Simulation summary

[r2SCAN] C at the Σ7 symmetric tilt GB with (321) boundary plane and [1̄11] rotation axis in fcc Cu, site of lowest segregation energy, one solute atom per 0.96 nm²: shortest C-Cu distance from the solute = 1.98 Å, Bader charge of the C solute = -1.00 e, Voronoi volume of the C solute = 7.9 Å³